## MoTa<sub>5</sub>(010) surface (space group No. 65), 20.8 Å film
EAM (force field) results
surface energy σ: 2.06 J m⁻²